Simulation summary

Q: What does DD-r2SCAN + one-dimensional multiphonon theory with HSE06 coupling give for a substitutional gold impurity at the silicon site in β-trisilicon tetranitride (M_tot = 1 μ_B at q = 0, M_tot = 0 μ_B at q = -1) (remark: the spin is unsure; from an extrapolated curve; near or past the s-wave limit, so it only shows fast capture; depends on where the coupling is taken; such values missed their lab check badly, and real capture can be far faster)?
A: The direct multiphonon capture cross-section at 300 K (hole capture at charge -1) is 4.9e-17 cm².